[MS2] intermetallic HfTiLi in P4/nmm (remark: doubtful: it includes the strain energy of another functional's geometry): E_f = 0.20 eV/atom
[WC] MoGaB4 in P6/mmm (remark: doubtful: it includes the strain energy of another functional's geometry): E_f = -0.01 eV/atom
[DFT (r2SCAN)] intermetallic Ta3Pt4Cu in Pmmm: E_f = -0.53 eV/atom
[rSCAN] intermetallic SrZnInGa2 in Imm2: E_f = -0.42 eV/atom
[r2SCAN+rVV10] Mg2Zn2SnWO8 in C2/m: E_f = -2.12 eV/atom
[DFT (r2SCAN)] Hf3ZrTi2Au3Cu3 in Cmm2: E_f = -0.34 eV/atom
[r2SCAN-L] ZrSiC2 in Cm (remark: doubtful: it includes the strain energy of another functional's geometry): E_f = -0.14 eV/atom
[SevenNet-0 (machine-learned potential)] indium tungsten nitride (InWN3) in R3c: E_f = -0.18 eV/atom
[DFT (LDA)] HfZrSc2Ga4Sb4 in I4mm (remark: doubtful: it includes the strain energy of another functional's geometry): E_f = -0.49 eV/atom
[DFT (r2SCAN)] GaBAsSb in I212121: E_f = 0.02 eV/atom
[RPA@r2SCAN] aluminum tantalate (AlTaO4) in F-43m: E_f = -3.02 eV/atom
[PET-OMAD-S (machine-learned potential)] Cu3In2GaTe6 in Cm: E_f = -0.17 eV/atom
[DFT (PBEsol)] intermetallic Ta3Sn in Pm-3n: E_f = -0.08 eV/atom
[r2SCAN+D3(BJ)] intermetallic AlPd3 in Pm-3m: E_f = -0.61 eV/atom
[rev-vdW-DF2] Bi2InTe4Cl in C2/m (remark: doubtful: it includes the strain energy of another functional's geometry): E_f = -0.34 eV/atom
[hybrid DFT (HSE06)] Ta2Nb2GeSi in P4mm: E_f = -0.47 eV/atom